DFT results

When Fe2 Te3 Tl1 (space group Cmcm) is calculated with DFT-PBEsol, the mass per unit volume is 7.693 g/cm^3, the mean nearest-neighbour distance is 2.630 angstrom, the lattice constant a is 9.803 angstrom, the b-axis lattice constant is 12.24 angstrom, the c-axis lattice parameter is 5.029 angstrom and the mean radius of the first coordination shell around the tellurium site is 2.504 angstrom.
When As2 Au5 Sn1 (space group Immm) is calculated with DFT (r2SCAN), the mass per unit volume is 13.03 g/cm^3, the mean nearest-neighbour distance is 2.692 angstrom, the lattice constant a is 3.984 angstrom, the b-axis lattice constant is 5.605 angstrom, the c-axis lattice parameter is 14.31 angstrom and the mean radius of the first coordination shell around the gold site is 2.959 angstrom.
We ran HSE06+D3 on Be2 F3 I1 (space group Cm) and found that its mass per unit volume is 2.772 g/cm^3, its mean nearest-neighbour distance is 1.700 angstrom, its lattice constant a is 11.64 angstrom, its b-axis lattice constant is 4.628 angstrom, its c-axis lattice parameter is 4.774 angstrom and its angle β between the conventional lattice vectors a and c is 109.9 deg.
When Ge2 Mo1 Ni2 Si4 (space group C222) is calculated with DFT (r2SCAN), the mass per unit volume is 6.328 g/cm^3, the mean nearest-neighbour distance is 2.422 angstrom, the lattice constant a is 4.698 angstrom, the b-axis lattice constant is 7.885 angstrom, the c-axis lattice parameter is 6.672 angstrom and the average of the 10 shortest interatomic distances from the Ni site is 2.640 angstrom.
We ran DFT (r2SCAN) on Ag12Al5In (space group P-62m) and found that its mass per unit volume is 8.430 g/cm^3, its mean nearest-neighbour distance is 2.758 angstrom, its lattice constant a is 7.799 angstrom, its c-axis lattice parameter is 5.774 angstrom and its average of the 11 shortest interatomic distances from the In site is 2.861 angstrom.
When Ge3 Se8 Sr2 (space group C2/m) is calculated with hybrid DFT (HSE06), the mass per unit volume is 4.871 g/cm^3, the mean nearest-neighbour distance is 2.606 angstrom, the lattice constant a is 14.83 angstrom, the b-axis lattice constant is 7.597 angstrom, the c-axis lattice parameter is 6.525 angstrom and the angle β between the conventional lattice vectors a and c is 108.1 deg.
We ran DFT (r2SCAN) on Cu9 Sc1 Y2 (space group R-3m) and found that its mass per unit volume is 7.245 g/cm^3, its mean nearest-neighbour distance is 2.583 angstrom, its lattice constant a is 5.031 angstrom, its c-axis lattice parameter is 24.93 angstrom and its mean radius of the first coordination shell around the copper site is 2.516 angstrom.
When Cu2 Hg1 Pb1 S4 (space group I-42m) is calculated with DFT (r2SCAN), the mass per unit volume is 6.198 g/cm^3, the mean nearest-neighbour distance is 2.371 angstrom, the lattice constant a is 5.631 angstrom, the c-axis lattice parameter is 11.21 angstrom and the average of the 4 shortest interatomic distances from the Pb site is 2.601 angstrom.
When Li2 O3 Sn1 (space group Cmc21) is calculated with DFT-PBEsol, the mass per unit volume is 4.186 g/cm^3, the mean nearest-neighbour distance is 1.943 angstrom, the lattice constant a is 10.05 angstrom, the b-axis lattice constant is 5.601 angstrom, the c-axis lattice parameter is 5.088 angstrom and the average of the 4 shortest interatomic distances from the Sn site is 1.979 angstrom. As measured, Li2 O3 Sn1 (β, C2/c) has a density of 4.98 g/cm³ (single crystal, X-ray density, X-ray diffraction).
We ran DFT (r2SCAN) on P1 Pd2 (space group Cmc21) and found that its mass per unit volume is 9.207 g/cm^3, its mean nearest-neighbour distance is 2.385 angstrom, its lattice constant a is 3.333 angstrom, its b-axis lattice constant is 16.70 angstrom, its c-axis lattice parameter is 6.321 angstrom and its mean radius of the first coordination shell around the phosphorus site is 2.577 angstrom.
When Cr1 Ga3 Mn2 (space group P4/mmm) is calculated with DFT (r2SCAN) (remark: not the ground state), the mass per unit volume is 7.153 g/cm^3, the mean nearest-neighbour distance is 2.695 angstrom, the lattice constant a is 2.779 angstrom, the c-axis lattice parameter is 22.31 angstrom and the average of the 12 shortest interatomic distances from the Cr site is 2.745 angstrom.
We ran DFT-PBEsol on Hf1 O2 (space group Pnma) and found that its mass per unit volume is 5.656 g/cm^3, its mean nearest-neighbour distance is 1.981 angstrom, its lattice constant a is 6.444 angstrom, its b-axis lattice constant is 3.984 angstrom, its c-axis lattice parameter is 9.629 angstrom and its average of the 5 shortest interatomic distances from the Hf site is 2.024 angstrom. In the lab, Hf1 O2 (tetragonal, P42/nmc) shows a density of 10 g/cm³.
We ran DFT (r2SCAN) on Pb1 Te5 Zn4 (space group R-3m) and found that its mass per unit volume is 7.220 g/cm^3, its mean nearest-neighbour distance is 2.901 angstrom, its lattice constant a is 4.141 angstrom, its c-axis lattice parameter is 51.42 angstrom and its average of the 6 shortest interatomic distances from the Pb site is 3.182 angstrom.
When O3 Y2 (space group R-3c) is calculated with DFT (r2SCAN), the mass per unit volume is 5.148 g/cm^3, the mean nearest-neighbour distance is 2.236 angstrom, the lattice constant a is 5.784 angstrom, the c-axis lattice parameter is 15.08 angstrom and the shortest Y nearest-neighbor distance is 2.236 angstrom. Experimentally, O3 Y2 (Ia-3) has a density of 5.01 g/cm³ (theoretical density).
We ran DFT-PBEsol on Pb3 Se3 Te1 Zn1 (space group Pmm2) and found that its mass per unit volume is 6.162 g/cm^3, its mean nearest-neighbour distance is 2.774 angstrom, its lattice constant a is 4.275 angstrom, its b-axis lattice constant is 4.830 angstrom, its c-axis lattice parameter is 13.72 angstrom and its average of the 4 shortest interatomic distances from the Pb site is 2.951 angstrom.
We ran r2SCAN+rVV10 on Hf2 S5 Te1 V1 (space group P3m1) and found that its mass per unit volume is 5.862 g/cm^3, its mean nearest-neighbour distance is 2.527 angstrom, its lattice constant a is 3.585 angstrom, its c-axis lattice parameter is 17.71 angstrom and its average of the 6 shortest interatomic distances from the V site is 2.437 angstrom.
When Br1 I3 In1 Sc1 (space group P1) is calculated with r2SCAN+rVV10, the mass per unit volume is 4.375 g/cm^3, the mean nearest-neighbour distance is 2.779 angstrom, the lattice constant a is 5.849 angstrom, the b-axis lattice constant is 6.705 angstrom, the c-axis lattice parameter is 7.394 angstrom and the average of the 2 shortest interatomic distances from the In site is 3.369 angstrom.
We ran DFT-PBEsol on Co1 Nb6 Rh1 (space group P-4m2) and found that its mass per unit volume is 9.209 g/cm^3, its mean nearest-neighbour distance is 2.595 angstrom, its lattice constant a is 5.062 angstrom, its c-axis lattice parameter is 10.13 angstrom and its mean radius of the first coordination shell around the niobium site is 2.890 angstrom.
When hcp Ru (space group P63/mmc) is calculated with DFT (r2SCAN), the mass per unit volume is 12.39 g/cm^3, the mean nearest-neighbour distance is 2.644 angstrom, the lattice constant a is 2.709 angstrom, the c-axis lattice parameter is 4.265 angstrom and the shortest Ru nearest-neighbor distance is 2.644 angstrom. In the lab, Ru (P63/mmc) shows a density of 12.41 g/cm³ (hexagonal, 293 K) and a = 2.71 Å (surface lattice constant of (0001)).
When Ag2 Te3 Ti1 (space group Cmc21) is calculated with DFT-PBEsol, the mass per unit volume is 5.954 g/cm^3, the mean nearest-neighbour distance is 2.633 angstrom, the lattice constant a is 12.91 angstrom, the b-axis lattice constant is 7.498 angstrom, the c-axis lattice parameter is 7.450 angstrom and the average of the 4 shortest interatomic distances from the Ti site is 2.617 angstrom.
We ran DFT (r2SCAN) on La6GaPb2 (space group Amm2) and found that its mass per unit volume is 7.402 g/cm^3, its mean nearest-neighbour distance is 3.269 angstrom, its lattice constant a is 4.923 angstrom, its b-axis lattice constant is 14.42 angstrom, its c-axis lattice parameter is 8.327 angstrom and its average of the 8 shortest interatomic distances from the Ga site is 3.165 angstrom.
When RbCrSe2 (space group C2/c) is calculated with DFT-PBEsol, the mass per unit volume is 4.309 g/cm^3, the mean nearest-neighbour distance is 2.614 angstrom, the lattice constant a is 7.241 angstrom, the b-axis lattice constant is 12.06 angstrom, the c-axis lattice parameter is 5.655 angstrom and the angle β between the conventional lattice vectors a and c is 112.8 deg.
When C2 La1 (space group C2/c) is calculated with DFT-PBEsol, the mass per unit volume is 5.439 g/cm^3, the mean nearest-neighbour distance is 1.716 angstrom, the lattice constant a is 6.742 angstrom, the b-axis lattice constant is 4.356 angstrom, the c-axis lattice parameter is 7.024 angstrom and the angle β between the conventional lattice vectors a and c is 105.3 deg. In the lab, C2 La1 (CaC2 type, I4/mmm) shows a density of 5.29 g/cm³.
We ran DFT (r2SCAN) on V2Ta4C3N3 (space group P3m1) and found that its mass per unit volume is 12.01 g/cm^3, its mean nearest-neighbour distance is 2.173 angstrom, its lattice constant a is 2.936 angstrom, its c-axis lattice parameter is 16.74 angstrom and its average of the 6 shortest interatomic distances from the Ta site is 2.225 angstrom.
When As2 Co1 Rh1 (space group P-3m1) is calculated with DFT (r2SCAN), the mass per unit volume is 8.780 g/cm^3, the mean nearest-neighbour distance is 2.429 angstrom, the lattice constant a is 3.607 angstrom, the c-axis lattice parameter is 5.231 angstrom and the shortest Rh nearest-neighbor distance is 2.527 angstrom.
We ran DFT (r2SCAN) on Au8 Zr1 (space group I4/mmm) and found that its mass per unit volume is 17.04 g/cm^3, its mean nearest-neighbour distance is 2.905 angstrom, its lattice constant a is 8.957 angstrom, its c-axis lattice parameter is 4.049 angstrom and its average of the 12 shortest interatomic distances from the Zr site is 2.920 angstrom.
We ran r2SCAN+D3(BJ) on Br6 C4 (space group C2/m) and found that its mass per unit volume is 2.798 g/cm^3, its mean nearest-neighbour distance is 1.702 angstrom, its lattice constant a is 9.213 angstrom, its b-axis lattice constant is 12.13 angstrom, its c-axis lattice parameter is 5.998 angstrom and its angle β between the conventional lattice vectors a and c is 111.0 deg.
We ran DFT (r2SCAN) on Ga2 In3 N3 Sb2 (space group Imm2) and found that its mass per unit volume is 6.386 g/cm^3, its mean nearest-neighbour distance is 2.304 angstrom, its lattice constant a is 3.251 angstrom, its b-axis lattice constant is 3.404 angstrom, its c-axis lattice parameter is 36.16 angstrom and its average of the 4 shortest interatomic distances from the N site is 2.062 angstrom.
When In2 Mg1 O6 Sn1 (space group P-3m1) is calculated with HSE06+D3, the mass per unit volume is 6.057 g/cm^3, the mean nearest-neighbour distance is 2.059 angstrom, the lattice constant a is 3.326 angstrom, the c-axis lattice parameter is 13.41 angstrom and the average of the 4 shortest interatomic distances from the In site is 2.038 angstrom.
When Al2 Co1 Cu1 (space group Imm2) is calculated with DFT-PBEsol, the mass per unit volume is 5.872 g/cm^3, the mean nearest-neighbour distance is 2.454 angstrom, the lattice constant a is 2.743 angstrom, the b-axis lattice constant is 7.706 angstrom, the c-axis lattice parameter is 4.722 angstrom and the average of the 12 shortest interatomic distances from the Co site is 2.604 angstrom.
We ran DFT (r2SCAN) on Cd5 S3 Se1 Te1 (space group R3m) and found that its mass per unit volume is 6.427 g/cm^3, its mean nearest-neighbour distance is 2.788 angstrom, its lattice constant a is 3.968 angstrom, its c-axis lattice parameter is 49.15 angstrom and its average of the 6 shortest interatomic distances from the Cd site is 2.819 angstrom.
When Cs2AgBiCl6 double perovskite (-0.75% biaxial strain in the (001) plane) is calculated with hybrid DFT (HSE06), the mass per unit volume is 4.119 g/cm^3, the mean nearest-neighbour distance is 2.925 angstrom, the smallest first-neighbour distance of silver is 2.708 angstrom, the first-shell Ag bond distance (max.) is 2.782 angstrom and the strain perpendicular to the (001) plane is 0.765 %.